Simulation summary

r²SCAN+rVV10 gives layered hexagonal phase of AlN with a boron cation fraction of 25%, constrained to stay flat (stress-free, one quasi-random Al36B12N48 cell) a mean Bader net atomic charge on aluminum of 2.51 e, a mean Bader net atomic charge on boron of 2.26 e and a mean Bader net atomic charge on nitrogen of -2.45 e.
r²SCAN+rVV10 gives wurtzite AlN with Zn on 12.5% of the cation sites and Hf on 12.5% of the cation sites (stress-free, one quasi-random Al36Zn6Hf6N48 cell) a mean Bader net atomic charge on aluminum of 2.50 e, a mean Bader net atomic charge on hafnium of 2.33 e, a mean Bader net atomic charge on zinc of 1.09 e and a mean Bader net atomic charge on nitrogen of -2.30 e.
r²SCAN+rVV10 predicts that wurtzite-type AlN with calcium substituted on 8.33% and titanium on 8.33% of the cation sites ((0001) film at -1% biaxial strain, one quasi-random Al40Ca4Ti4N48 cell) has a mean Bader net atomic charge on aluminum of 2.50 e, a mean Bader net atomic charge on calcium of 1.42 e, a mean Bader net atomic charge on titanium of 2.05 e and a mean Bader net atomic charge on nitrogen of -2.37 e.
r²SCAN+rVV10 gives Al-doped polar orthorhombic HfO$_{2}$ (Pca2₁) with Al on 6.25% of cation sites and charge-compensating vacancies on 1.56% of O sites ((001) film at 0% biaxial strain, one quasi-random Hf30Al2O63 cell) a mean Bader net atomic charge on aluminum of 2.59 e, a mean Bader net atomic charge on hafnium of 2.73 e and a mean Bader net atomic charge on oxygen of -1.38 e.